DFT results

Cu₉GaAl₂ [P4/mmm], Cd-on-Al substitution (Cd(Al)), substitution level 1/8 / r2SCAN+SOC / density of states within about 0.4 eV of the Fermi energy 0.277 states/eV per atom
Li₂RaSiS₄ [I-42m] / N12 (remark: doubtful: it includes the strain energy of another functional's geometry) / E_f -1.28 eV atom⁻¹
HfTiFeIr [F-43m] / PBEsol / cell volume per atom 15.1 Å³/atom
MgVI₄ [P2/m], nanosheet, 2 monolayers / LDA / E_vac − E_CBM 3.93 eV
stannite-type Cu₂CdSiTe₄, Hf-on-Cd substitution (Hf(Cd)), substitution level 1/4 / HSE06 (remark: doubtful: it includes the strain energy of another functional's geometry) / substitution energy E_sub 1.23 eV
LaCu₂P₂ [P-3m1] / r²SCAN / density of states within about 0.2 eV of the Fermi energy 0.575 states/eV per atom
BaCaAs₂ [P-6m2], (11-20)-oriented surface, film thickness 7.1 Å / r²SCAN (remark: doubtful: the cells may differ in a second way, such as a distortion that only some of them made, so their differences needn't come from the stated change) / work function φ 2.68 eV
Mg₂CdHgTe₄ [P3m1], (11-20)-oriented surface, film thickness 4.6 Å / HSE06 / computed Eg^dir 3.002 eV
Cs₂GeCl₅Br [I4mm], (100)-oriented surface, film thickness 14.7 Å / PBEsol / E_vac − E_CBM 4.89 eV
Mg2CdHg5S8 [I-42m] / HSE06 / E_f -0.61 eV atom⁻¹
Pb₄S₃Se [Fmm2], neutral antisite S on the Pb sublattice (S(Pb)) (next to 5 S and 1 Se), 32-atom cell, chemical potentials of the pure elements / r²SCAN / formation energy E_f 3.19 eV
Ca₂RuNiGe₂ [P-4m2], neutral antisite Ge on the Ru sublattice (Ge(Ru)), 24-atom cell, chemical potentials of the pure elements / PBEsol / formation energy E_f 0.43 eV
TaSSe, As substituting for S in a sheet, 1 in 12 / r²SCAN (remark: doubtful) / work function φ 5.77 eV
Ba₆AgN [R-3], neutral H interstitial (Hᵢ), 32-atom cell, chemical potentials of the pure elements / PBEsol / formation energy E_f -0.73 eV
Ta₆Ru₇ [R-3m] / PET-MAD-S 1.6 (machine-learned potential) / cell volume per atom 15.9 Å³/atom
Au₂AgZn, (110) thin film, ~10 Å thick, outermost Ag replaced by Cd / r²SCAN (remark: doubtful) / density of states within about 0.2 eV of the Fermi energy 0.318 states/eV per atom
Pt₂AgCu₄ [R3m], (11-20)-oriented surface, film thickness 5.4 Å / PBEsol / work function φ 4.67 eV
Sc₂Zn₂O₅ [R3m], neutral O vacancy (V(O)) (site 5 of 5), 36-atom cell, chemical potentials of the pure elements / SevenNet-0 (machine-learned potential) / formation energy E_f 5.64 eV
PtSnTe [Pca2₁], (100)-oriented surface, film thickness 6.5 Å / HSEsol (remark: doubtful) / computed bandgap energy 0.23 eV
In₂Al₃P₂As₃ [C2] / TM / direction-averaged hole mass mh (harmonic mean) 0.256 m0
Y₄NiPd₂PtAs₄ [Pm] / LAK / density of states within about 0.4 eV of the Fermi energy 0.320 states/eV per atom
HfZr₂Se₆ [P-31m], Ti-on-Zr substitution (Ti(Zr)), substitution level 1/6 / r2SCAN+D3(BJ) / a-axis length 6.491 Å / unit-cell edge length c 6.168 Å / mean dopant–neighbour distance over the 6 closest atoms 2.588 Å / per-atom volume change ΔV/V0 -1.494 %
MgAc₂O₄ [I4/mmm], (100)-oriented surface, film thickness 3.9 Å / HSE06 / mean nearest-neighbor separation 2.212 Å / slab thickness between the outermost nuclei 2.632 Å / shortest interatomic distance d_min 1.972 Å
Rb₂TcF₆ [P-3m1], neutral F vacancy (V(F)), periodic cell with 27 atoms / r²SCAN (remark: doubtful: the average over energy may be far from the value at the Fermi level itself, and can even change the other way) / density of states within about 0.4 eV of the Fermi energy 0.939 states/eV per atom
La5CoAu2 [Pbam], (010) surface, 12.4 Å film / HSEsol / density of states within about 0.2 eV of the Fermi energy 0.723 states/eV per atom
PtBi₂Se [R-3m], (11-20)-oriented surface, film thickness 7.9 Å / optB86b-vdW (remark: doubtful: it includes the strain energy of another functional's geometry) / E_surf 0.75 J/m²
Ru2NiCuAl2 [P4mm], neutral Ru vacancy (next to 8 Al, 1 Ni and 5 Ru), 24-atom cell / HSE06 / density of states within about 0.4 eV of the Fermi energy 0.583 states/eV per atom
delta-AuSn, Ta-on-Sn substitution (Ta(Sn)), substitution level 1/16 / r2SCAN+SOC (remark: doubtful) / substitution energy E_sub 2.15 eV
NiCo₂Te₄ [I4₁/amd] / rMS-RPBEl / density of states within about 0.4 eV of the Fermi energy 0.408 states/eV per atom
Sc₃Zn₄SnSi [P-6] / r²SCAN / bulk modulus B0 93 GPa
Ti₅GaSb₂ [I4/mcm], neutral Ga vacancy (V(Ga)), periodic cell with 32 atoms / PBEsol / density of states within about 0.4 eV of the Fermi energy 1.040 states/eV per atom
Mg₂LaY₂ [Cmcm], (001)-oriented surface, film thickness 11.0 Å / r2SCAN+SOC / work function φ 3.40 eV